crystal & case & functional & remark & lowest principal elastic dipole moment at charge -1 and E$_F$ = E$_v$ (positive sign: defect expands the lattice) [eV] & median eigenvalue of P$_{ij}$ for q = -1 and E$_F$ = E$_v$ (positive = lattice expansion) [eV] & maximum eigenvalue of the elastic dipole tensor P$_{ij}$ for q = -1 and E$_F$ = E$_{VBM}$ (positive = expansive) [eV] \\
\hline
gallium(III) nitride & (F$_\text{N}$ + Zn$_\text{Ga}$) complex, lowest formation energy configuration for each q & r²SCAN & not checked against measurements & -0.6 & 8.5 & 14.7 \\